Simulation summary

We ran PET-OMAD-S (machine-learned potential) on tetragonal MoCuAl4 (space group P4/mmm, no. 123) and found that its arithmetic mean of the Voigt and Reuss shear moduli is 23.12 GPa, its isotropic Young's modulus in the Voigt–Reuss–Hill (VRH) scheme is 64.53 GPa, its C11 is 109.6 GPa, its C12 is 107.7 GPa, its C13 is 86.51 GPa and its C33 is 146.8 GPa.
When the (010) monoclinic Cd5SSe2Te2 surface (space group Cm, no. 8) (6.6 Å film) is calculated with HSE, the γ_surf is 0.3 J m-2.
We ran GGA-PBEsol on the point defect O_N (site 2 of 2) in rhombohedral Hf5N4 (space group R-3m, no. 166) (1 in 16) and found that its N(E) within ~0.4 eV of E_F is 0.431 states/eV per atom.
We ran r²SCAN on Ba2Pt3AuGa4 (space group P-4m2) and found that its unit cell dimension a is 4.567 Å and its unit-cell parameter c is 10.29 Å.
We ran HSE on the point defect Br_S in zinc-blende BeS (space group F-43m, no. 216) (3.7% Br) (remark: doubtful) and found that its net μ_spin per cell is 0.000 Bohr magnetons and its maximum local spin moment is 0.000 Bohr magnetons.
When tetragonal SrRuPF (space group P4/nmm, no. 129) is calculated with rev-vdW-DF2, the N(E) within ~0.2 eV of E_F is 0.290 states/eV per atom.
When the neutral point defect V_Sb in monoclinic Sc6Sb2As3Te (space group C2/m, no. 12) (36-atom cell) is calculated with r²SCAN, the average displacement of first-nearest-neighbor atoms away from the defect site is 0.053 Å and the maximum atomic displacement in the host lattice is 0.064 Å.
When the (110) tetragonal ZrPd4Zn5 surface (space group P4/mmm, no. 123) (4.3 Å film) is calculated with r2SCAN+SOC, the calculated band gap is 0.0 eV.
We ran HISS on the neutral point defect Cu_i in monoclinic VB2F8 (space group C2/m, no. 12) (33-atom cell) and found that its calculated width of the largest electronic gap close to E_F is 2.925 eV, its calculated E_gap (HOMO-LUMO) is 2.925 eV, its net μ_spin per cell is 10 Bohr magnetons and its maximum local spin moment is 2.693 Bohr magnetons.
When the point defect Ca_La (site 3 of 5) in tetragonal ordered La3In0.75Al0.25 (space group P4/mmm, no. 123) (1 in 24) is calculated with GGA-PBEsol, the N(E) within ~0.4 eV of E_F is 1.191 states/eV per atom.
When the neutral point defect V_Sn (site 1 of 3) in trigonal HfSn3S4Se4 (space group P3m1, no. 156) (36-atom cell, from the pure elements) is calculated with vdW-DF2 (remark: doubtful: it includes the strain energy of another functional's geometry), the defect formation enthalpy ΔH_f is 1.2 eV.
We ran HSE12s on the (11-20) hexagonal MgYbGa4 surface (space group P-6m2, no. 187) (8.7 Å film) (remark: doubtful: it includes the strain energy of another functional's geometry) and found that its γ_surf is 0.9 J m-2.
We ran SCAN on the neutral point defect V_As (site 1 of 5) in monoclinic InAl7PAs7 (space group Cm, no. 8) (32-atom cell, from the pure elements) (remark: doubtful: it includes the strain energy of another functional's geometry) and found that its defect formation enthalpy ΔH_f is 4.5 eV.
We ran r²SCAN on the point defect As_Sn in alpha-PbO2-type SnO2 (1 in 8) and found that its unit cell dimension a is 4.711 Å, its unit-cell edge length b is 5.726 Å, its unit-cell parameter c is 5.220 Å, its average nearest-neighbor distance at the 6-coordinate dopant site is 1.964 Å and its volume change per atom is -1.081 %.
When monoclinic ordered GeTe1.5S0.5 (space group C2, no. 5) is calculated with MACE-MPA-0 (machine-learned potential) (remark: doubtful: it relaxed to a cell whose proportions differ from the given one's by over 8%), the B_0 is 17 GPa.
We ran HSE on the (11-20) hexagonal VNiGa surface (space group P-6m2, no. 187) (6.1 Å film) and found that its work function is 4.7 eV.